Simulation summary

Formula & Symmetry & System & Theory & Result \\
\hline
AlB2-type zirconium diboride & - & -1.6% equibiaxial strain in (11$\bar{2}$0) & PET-OMat-S (machine-learned potential) & energy relative to the unstrained cell 9.785 meV/atom; mean in-plane stress, positive in tension -9.864 GPa \\
CaMg2Sb2 & P-3m1 & +1% biaxial strain in the (0001) plane & PET-OMAD-S+D3(BJ) (machine-learned potential) & energy relative to the unstrained cell 1.656 meV/atom; mean in-plane stress, positive in tension 0.985 GPa \\
trigonal MgZnSSe & No. 156 & -1.5% equibiaxial strain in (0001) & WC & energy relative to the unstrained cell 3.195 meV/atom; mean in-plane stress, positive in tension -1.527 GPa \\
trigonal MgCdS$_2$ & No. 156 & -1.5% uniaxial strain parallel to [0001] & RPBE & energy relative to the unstrained cell 1.079 meV/atom; uniaxial stress, positive in tension -0.878 GPa \\
rock-salt BaS & Fm-3m & +2% biaxial strain in the (001) plane & PET-OMAD-S (machine-learned potential) & energy relative to the unstrained cell 8.241 meV/atom; mean in-plane stress, positive in tension 1.937 GPa \\
trigonal GaBP$_2$ & No. 156 & +3% biaxial strain in (0001), no Poisson relaxation & MS2 & energy relative to the unstrained cell 22.33 meV/atom; mean in-plane stress, positive in tension 7.191 GPa \\
CdZnSe2 & P-4m2 & -3% uniaxial strain along [001] & Stillinger-Weber (force field) & energy relative to the unstrained cell 4.549 meV/atom; uniaxial stress, positive in tension -1.906 GPa \\
lonsdaleite silicon & - & +1.5% equibiaxial strain in (10$\bar{1}$0) & PBE & energy relative to the unstrained cell 5.788 meV/atom; mean in-plane stress, positive in tension 2.961 GPa \\